Calculated properties

compound & symmetry & theory & result \\
\hline
Fe2CoIr3 intermetallic & Cmmm, #65 & r²SCAN & maximum local spin magnetic moment μ_spin within a sphere 3.34 μ_B \\
La10Ga3Bi3 & P-62m & r²SCAN & imaginary part of the interband dielectric function at 0.5 eV 34; imaginary part of the interband dielectric function at 0.75 eV 24; imaginary part of the interband dielectric function at 1 eV 28; imaginary part of the interband dielectric function at 1.25 eV 27; imaginary part of the interband dielectric function at 1.5 eV 23; imaginary part of the interband dielectric function at 2 eV 16 \\